Calculated properties

DFT-PBE run on GaAl (R-3m), Sn substituting for Ga, 6.25% Sn (remark: doubtful: the k-mesh, or the interpolation on it, may be too coarse) finished: D(E) averaged from about 0.4 eV below to about 0.4 eV above EF = 0.404 states/eV per atom
DFT (LDA) run on orthorhombic SnSi₃CGe₃ (Pmm2), In substituting for Sn, 1 in 4 (remark: doubtful: it includes the strain energy of another functional's geometry) finished: substitutional energy = -0.2 eV
DFT-PBEsol run on NiH (Fm-3m) finished: cell volume per atom = 6 Å^3/atom
DFT-r2SCAN run on (001)-oriented orthorhombic titanium dioxide surface (Pnma), 4.5 Å film finished: electron affinity χ = 4.1 eV [expt.: TiO2 (rutile, P42/mnm): electron affinity = 3.9 eV (approximate)]
DFT-PBEsol run on (001)-oriented β-tin silicon surface (I4₁/amd), 22.4 Å film finished: average nearest-neighbor distance ⟨dNN⟩ = 2.438 Å, film thickness t from the outermost nuclear positions = 21.00 Å, minimum interatomic distance = 2.392 Å
DFT-PBEsol run on lautite (CuAsS), Li substituting for Cu, 1 in 8 (remark: doubtful: it includes the strain energy of another functional's geometry) finished: substitutional energy = -1.5 eV
DFT-PBE run on W2Mo3 (C2/m), (100) surface, 19.2 Å film finished: D(E) averaged from about 0.2 eV below to about 0.2 eV above EF = 0.678 states/eV per atom
PET-OMAD-S (machine-learned potential) run on monoclinic ordered Zn₀.₂Cd₀.₈Se (Cm) finished: cell volume per atom = 27 Å^3/atom